Computed values

[r²SCAN+U] orthorhombic SrNiHf2O6 (Pmma): net magnetization = 0.00 Bohr magnetons per atom
[rev-vdW-DF2] rhombohedral Sn2Se2S (R-3m): enthalpy of formation = -0.41 eV atom⁻¹
[r2SCAN] orthorhombic WFe3P2 (Pmn2_1): incompressibility = 231 GPa
[r²SCAN+rVV10] HfFe3Ag2As4 (Pm): calculated density = 8.58 g/cm^3, ΔE vs. competing phases = 73 meV per atom, cohesive energy Ec = 4.25 eV atom⁻¹, DOS at the Fermi level = 0.40 per eV per atom
[r2SCAN] orthorhombic Nb5MoBiSb (021) (Pmm2): surface energy = 2.07 J/m²
[r2SCAN] orthorhombic Mo3N4 (Pbcn): cell volume per atom = 10.8 Å^3/atom
[r²SCAN+U] monoclinic KTi2F7 (P2/m): cell volume per atom = 13.3 Å^3/atom
[r2SCAN] Zn3(PO4)2 (P21/c): incompressibility = 92 GPa
[HSE06] SmMn2InSi2O10 (C2): cell volume per atom = 11.4 Å^3/atom
[r²SCAN+rVV10] orthorhombic Pd2As (Cmc2_1): calculated density = 10.36 g/cm^3, cohesive energy Ec = 4.37 eV atom⁻¹, DOS at the Fermi level = 0.259 per eV per atom; vs lab value: Pd2As (palladoarsenide, P2/m): density = 10.4 g/cm³
[r²SCAN+rVV10] Y2Mn3P4 (Pnma): cell volume per atom = 20.0 Å^3/atom
[r2SCAN] cubic Cu3Os4O12 (Im-3): enthalpy of formation = -0.97 eV atom⁻¹